[derived from the study of a defect (r²SCAN, against HSE06's band edges), and from the study of self-trapping (r²SCAN, with the carrier's self-interaction removed)] Zn₂TiO₄ (zinc orthotitanate) (Imma): ΔE for replacing h⁺ with H⁺ = -0.86 eV
[derived from the study of a defect (r²SCAN, against HSE06's band edges), and from the study of self-trapping (r²SCAN, with the carrier's self-interaction removed)] Bi₂Si₂O₇ (C2/m), Hᵢ: ΔE for replacing h⁺ with H⁺ = -1.28 eV
[derived from the study of a defect (r²SCAN, against HSE06's band edges), and from the study of self-trapping (r²SCAN, with the carrier's self-interaction removed)] BaTm₂O₄ (Cmcm): ΔE for replacing h⁺ with H⁺ = -1.66 eV
[derived from the study of a defect (r²SCAN, against HSE06's band edges), and from the study of self-trapping (r²SCAN, with the carrier's self-interaction removed)] KTaSi₂O₇ (P4bm): ΔE for replacing h⁺ with H⁺ = -1.36 eV
[derived from the study of a defect (r²SCAN, against HSE06's band edges), and from the study of self-trapping (r²SCAN, with the carrier's self-interaction removed)] CaNb₂O₆ (calcium metaniobate) (P2₁/c): ΔE for replacing h⁺ with H⁺ = -1.89 eV
[derived from the study of a defect (r²SCAN, against HSE06's band edges), and from the study of self-trapping (r²SCAN, with the carrier's self-interaction removed)] ErBO₃ (erbium orthoborate) (C2/c): ΔE for replacing h⁺ with H⁺ = -1.07 eV
[derived from the study of a defect (r²SCAN, against HSE06's band edges), and from the study of self-trapping (r²SCAN, with the carrier's self-interaction removed)] pyrochlore yttrium dititanate: ΔE for replacing h⁺ with H⁺ = -1.41 eV
[derived from the study of a defect (r²SCAN, against HSE06's band edges), and from the study of self-trapping (r²SCAN, with the carrier's self-interaction removed)] CaIn₂O₄ (calcium indate) (Fd-3m), Hᵢ: ΔE for replacing h⁺ with H⁺ = -1.17 eV
[derived from the study of a defect (r²SCAN, against HSE06's band edges), and from the study of self-trapping (r²SCAN, with the carrier's self-interaction removed)] ilmenite-type magnesium metagermanate, Hᵢ: ΔE for replacing h⁺ with H⁺ = -1.21 eV
[derived from the study of a defect (r²SCAN, against HSE06's band edges), and from the study of self-trapping (r²SCAN, with the carrier's self-interaction removed)] polar orthorhombic hafnium oxide (Pca2₁): ΔE for replacing h⁺ with H⁺ = -1.19 eV
[derived from the study of a defect (r²SCAN, against HSE06's band edges), and from the study of self-trapping (r²SCAN, with the carrier's self-interaction removed)] CaGa2O4 (P21/c): ΔE for replacing h⁺ with H⁺ = -1.02 eV
[derived from the study of a defect (r²SCAN, against HSE06's band edges), and from the study of self-trapping (r²SCAN, with the carrier's self-interaction removed)] LiGaZrSn₂Ta₂O₁₃ (P2₁): ΔE for replacing h⁺ with H⁺ = -2.37 eV
[derived from the study of a defect (r²SCAN, against HSE06's band edges), and from the study of self-trapping (r²SCAN, with the carrier's self-interaction removed)] RbGa3O5 (Pbcm): ΔE for replacing h⁺ with H⁺ = -1.46 eV
[derived from the study of a defect (r²SCAN, against HSE06's band edges), and from the study of self-trapping (r²SCAN, with the carrier's self-interaction removed)] K₃Er₂(PO₄)₃ (C2/c): ΔE for replacing h⁺ with H⁺ = -0.94 eV
[derived from the study of a defect (r²SCAN, against HSE06's band edges), and from the study of self-trapping (r²SCAN, with the carrier's self-interaction removed)] CaGe2O5 (P-1): ΔE for replacing h⁺ with H⁺ = -1.17 eV
[derived from the study of a defect (r²SCAN, against HSE06's band edges), and from the study of self-trapping (r²SCAN, with the carrier's self-interaction removed)] Zn₂GeO₄ (zinc germanate) (R-3): ΔE for replacing h⁺ with H⁺ = -1.70 eV